Computed values

Sc4RuAg (P4/mmm), Pt substituting for Ru, 1 in 4; LDA (remark: doubtful: it includes the strain energy of another functional's geometry); substitution energy E_sub -1.0 eV